{"compound": "(101) surface of α-cristobalite SiO₂ with 4.9 Q³ silanols per nm²", "system": "reaction O-H* + GeF4 → O-GeF3* + HF (first ligand exchange), 1.63 nm² surface cell", "method": "r²SCAN+rVV10", "remark": "not checked against measurements", "pre-reaction adsorption energy (negative = energetically favorable) [eV]": -0.74, "net energy change from isolated reactants to isolated products [eV]": -0.17}
{"compound": "Si(111) with one Cl bonded to every outermost Si atom", "system": "etch step (*Si)2SiCl2 + H(g) → (*Si)SiHCl2 + *Si• (H• breaking the Si-Si back bond; once the site has reacted with 1 Cl2), surface unit cell of 1.15 nm²", "method": "HSE06-D3(BJ)//r²SCAN+rVV10 with a ωB97M-V cluster correction", "remark": "not checked against measurements; an adsorbed atom starts beneath the surface; includes the strain of a crowded layer", "adsorption energy of the reactant in the initial state, negative when bound [eV]": 0.02}
{"compound": "bare amorphous Al2O3", "system": "etch step CH2F2(g) → CH2F (on 1 Al and 1 O) + F (on 1 Al) (CH2F2 breaking its C-F bond), 1.11 nm² cell", "method": "RPBE//r²SCAN+rVV10", "remark": "not checked against measurements; one patch of a glass that a learned potential made", "energy of adsorption before reaction (negative = favourable) [eV]": -0.23, "energy of reaction (infinitely separated reactants to product) [eV]": -1.97}
{"compound": "β-Si3N4(0001) with 6.0 NH2 and 6.0 NH per nm²", "system": "reaction Al-N-H* + TiCl4 → Al-N-TiCl3* + HCl (next cycle's ligand exchange; following N-H* + AlMe3 → N-AlMe2* + CH4 and then N-AlMe2* + NH3 → N-AlMe(NH2)* + CH4 and then N-AlMe(NH2)* + NH3 → N-Al(NH2)2* + CH4; the grafted Al is bonded to one N and two NH2 of the surface), 1.50 nm² cell", "method": "RPBE//r²SCAN+rVV10", "remark": "not checked against measurements", "pre-reaction adsorption energy (negative = energetically favorable) [eV]": -0.88, "net energy change from isolated reactants to isolated products [eV]": -0.13, "ΔE (separated reactants → adsorbed products, before desorption) [eV]": 0.05, "ΔE_des (gaseous product) [eV]": -0.18}
{"compound": "hydrogen-terminated germanium (110) with one Ge-H bond per top-layer atom", "system": "etch step (*Ge)(*GeH)2GeBr + HF(g) → (*Ge)(*GeH)GeBrF + *GeH2 (HF breaking the Ge-Ge chain bond), 1.36 nm² supercell", "method": "HSE06-D3(BJ)//r²SCAN+rVV10 with a ωB97M-V cluster correction", "remark": "not checked against measurements", "energy of adsorption before reaction (negative = favourable) [eV]": -0.26, "energy of reaction (infinitely separated reactants to product) [eV]": 1.06}